| compound | system | method | remark | result |
|---|---|---|---|---|
| a-Al2O3 slab with 7.2 surface OH per nm² | reaction Ru(tmm)(CO)3 → Ru(tmm)(CO)2* + CO (Ru(tmm)(CO)3 = tricarbonyl(trimethylenemethane)ruthenium) at a full inhibitor layer of butylphosphonic acid (bound by BuPO3H2 + OH* → PC4H10O3* + H2O; 5.4 per nm²), less one molecule per cell,, 1.11 nm² periodic slab model | HSE06-D3(BJ)//r2SCAN+rVV10 | not checked against measurements; a structure isn't fully relaxed; from a constrained structure, not a true saddle; one patch of a glass that a learned potential made; other bonds change too; the reference layer relaxed to a lower form; the slab has a lower form | apparent activation energy relative to the separated reactants 5.96 eV; activation energy Ea referenced to the adsorbed state 6.54 eV; ETS(inhibited) − ETS(uninhibited), each at its best site 5.21 eV |
| amorphous Si3N4 with 4.3 NH2 and 4.3 NH per nm² | reaction [CH3O3S]* + Hf(NMe2)4 → NMe2* + [CH3O3S]Hf(NMe2)3 (Hf(NMe2)4 = tetrakis(dimethylamido)hafnium) at a full inhibitor layer of methanesulfonic acid (bound by MeSO3H + NH2* → CH3SO3* + NH3; 3.4 per nm²), 1.16 nm² cell | r2SCAN+rVV10 | not checked against measurements; a higher saddle may lie on the way; an unconfirmed saddle; its edge-sharing tetrahedra may be unusually reactive; one patch of a glass that a learned potential made; the slab has a lower form | apparent activation energy relative to the separated reactants 2.80 eV; activation energy Ea referenced to the adsorbed state 3.65 eV |
| a-SiO2 slab with 4.1 surface OH per nm² | reaction O-H* + MoO2Cl2 → O-MoO2Cl* + HCl at a full inhibitor layer of dichlorodimethylsilane (bound by SiMe2Cl2 + H* → SiC2H6Cl* + HCl; 2.8 per nm²), less one molecule per cell,, 1.45 nm² periodic slab model | HSE06-D3(BJ)//r2SCAN+rVV10 | not checked against measurements; one patch of a glass that a learned potential made; the slab has a lower form | apparent activation energy relative to the separated reactants 0.15 eV; activation energy Ea referenced to the adsorbed state 0.96 eV; ΔE_rxn (separated reactants → adsorbed products) -0.35 eV; reaction energy between isolated reactants and isolated products -0.18 eV |
| clean Ru(0001) | reaction MoCp2H2 → MoH(C5H5)2* + H* (MoCp2H2 = bis(cyclopentadienyl)dihydridomolybdenum), 1.01 nm² periodic slab model | r2SCAN+rVV10 | this method missed its lab check on barriers; a higher saddle may lie on the way; a lower path may exist; a structure isn't fully relaxed | apparent activation energy relative to the separated reactants -2.48 eV |
| a-HfO2 slab with 6.7 surface OH per nm² | reaction O-[C3H9Si]* + HfCpCl3 → O-Hf(C5H5)Cl2* + [C3H9Si]Cl (HfCpCl3 = trichloro(cyclopentadienyl)hafnium) at a full inhibitor layer of (dimethylamino)trimethylsilane (bound by SiMe3(NMe2) + H* → SiC3H9* + C2H7N; 2.5 per nm²), less one molecule per cell,, 1.19 nm² periodic slab model | optB88-vdW//r2SCAN+rVV10 | not checked against measurements; one patch of a glass that a learned potential made | apparent activation energy relative to the separated reactants 0.82 eV; activation energy Ea referenced to the adsorbed state 2.15 eV; ΔE_rxn (separated reactants → adsorbed products) -0.59 eV; reaction energy between isolated reactants and isolated products -0.21 eV |
| bare Mo(110) | reaction Ru(tmm)(CO)3 → C7H5O3Ru* + H* (by C-H scission; Ru(tmm)(CO)3 = tricarbonyl(trimethylenemethane)ruthenium) at a full inhibitor layer of 3-hexyne (bound by hexyne → C6H9* + ½ H2; 3.3 per nm²), less one molecule per cell,, 1.54 nm² cell | rev-vdW-DF2//r2SCAN+rVV10 | not checked against measurements; an unconfirmed saddle | apparent activation energy relative to the separated reactants 0.01 eV; activation energy Ea referenced to the adsorbed state 1.27 eV; ETS(inhibited) − ETS(uninhibited), each at its best site 4.61 eV |
| clean Co(0001) | reaction [C4H7O]* + Ru(EtCp)2 → EtCp* + [C4H7O]Ru(EtCp)* (Ru(EtCp)2 = bis(ethylcyclopentadienyl)ruthenium) at a full inhibitor layer of butanal (bound by butanal → C4H7O* + ½ H2; 6.1 per nm²), 1.47 nm² periodic slab model | rev-vdW-DF2//r2SCAN+rVV10 | not checked against measurements; a structure isn't fully relaxed; a surface atom is drawn up, over an unknown barrier; from a constrained structure, not a true saddle | apparent activation energy relative to the separated reactants 8.48 eV; activation energy Ea referenced to the adsorbed state 8.93 eV |
| clean W(110) | reaction AlMe3 → C3H8Al* + H* (by C-H scission; AlMe3 = trimethylaluminium) at a full inhibitor layer of butanethiol (bound by BuSH → C4H9* + S* + ½ H2; 2.7 per nm²), 1.48 nm² periodic slab model | rev-vdW-DF2//r2SCAN+rVV10 | not checked against measurements; the inhibitors move aside, over an unknown barrier | apparent activation energy relative to the separated reactants 0.45 eV; activation energy Ea referenced to the adsorbed state 1.29 eV; ETS(inhibited) − ETS(uninhibited), each at its best site 1.86 eV |